First-principles data

Crystal	Symmetry	Method	Remark	E_f [eV atom⁻¹]
InB2N3	R-3c	PET-OMAD-S (machine-learned potential)	doubtful: it includes the strain energy of another functional's geometry	-0.60